Computed values

Zn–F bond scission of ZnF* to Zn* + F* over Pt(111) by rev-vdW-DF2 (remark: this method missed its lab check) => activation barrier relative to the adsorbed reactant 1.24 eV
reaction Al(N(CH3)2)3* → Al(N(CH3)2)2* + N(CH3)2* on Al/Ni-terminated NiAl(110) precovered with 2.4 dmap per nm², 1.64 nm² cell, dmap: 1-dimethylamino-2-propoxide by rev-vdW-DF2 (remark: this method missed its lab check on clean surfaces' barriers; the surface itself rearranges; the layer rearranges into a higher form than its reference, and a lower one may exist; the layer has a lower arrangement that the search missed) => activation barrier relative to the adsorbed reactant 0.81 eV
dissociation of adsorbed CH2CH into adsorbed CH2 and CH on the Al-terminated (110) surface of D0₂₃ ZrAl3 by r2SCAN+rVV10//rev-vdW-DF2 (remark: the same calculation in rev-vdW-DF2 missed its lab check) => activation barrier relative to the adsorbed reactant 1.21 eV
elementary step CH3OH* → CH2OH* + H* on CH2CHCH2-covered Ir(111) with 2.9 preadsorbed CH2CHCH2 per nm², surface cell area 1.03 nm² by rev-vdW-DF2 (remark: this method missed its lab check on clean surfaces' barriers) => activation barrier relative to the adsorbed reactant 0.81 eV, reverse barrier referenced to the products adsorbed separately 0.92 eV, Ea,app (from the gas-phase reactant) 0.30 eV